Calculated properties

Compound	Case	Functional	Remark	N 1s XPS peak position on a binding-energy scale zeroed at the adsorbate-free surface's vacuum level and calibrated with one measured line [eV]
Si(100)-(2×1) with every dimer capped by one NH2 and one H, the NH2 groups aligned on one side of the row	surface N atom (bonded to H and Si, and to Hf of the adsorbate; level with the adsorbate-free surface's top heavy atom) beside the adsorbed product of the step N-H* + Hf(NEtMe)4 → N-Hf(NEtMe)3* + HNEtMe, coverage 0.85 per nm²	r2SCAN ΔSCF on r2SCAN+rVV10 geometries	its lab check passed, but had no case like this; the product may have lower forms	400.86